{"compound": "cubic ZrFe", "space_group": "Pm3̄m", "system": "neutral interstitial H atom, supercell of 32 atoms", "method": "PBEsol", "D(E) averaged from about 0.4 eV below to about 0.4 eV above EF [states/eV per atom]": 0.654, "spin polarization around the Fermi energy [%]": 1.01, "max. atomic spin moment ms [Bohr magnetons]": 0.500}